When the reaction Ru(acac)3* + O* → Ru(CH3C(O)CHC(CH2)O)(acac)2* + OH* on Ru(0001) (acac: acetylacetonate) is calculated with harmonic transition-state theory on optB88-vdW//rev-vdW-DF2 (remark: the same calculation in rev-vdW-DF2 missed its lab check on barriers; an adsorbed state has a lower form, perhaps behind a barrier; the barrier may be too low, as DFT didn't follow the whole path), the log10 of the forward rate constant in s⁻¹ at 200 °C, per site at unit coverages is 1.9, the log10 of the forward rate constant in s⁻¹ at 300 °C, per site at unit coverages is 3.7 and the log10 of the forward rate constant in s⁻¹ at 400 °C, per site at unit coverages is 5.1. We ran harmonic transition-state theory on rev-vdW-DF2 on the loss of one I atom from adsorbed Al(CH$_3$)I to the Mo(110) surface, leaving Al(CH$_3$)* and I* (remark: this method missed its lab check on barriers; an adsorbate has partly split; a pose with a barely broken bond is lower; an earlier saddle may be higher) and found that its log10(k$_f$/s⁻¹) at 200 °C is 12.9, its log10(k$_f$/s⁻¹) at 300 °C is 12.8 and its log10(k$_f$/s⁻¹) at 400 °C is 12.8.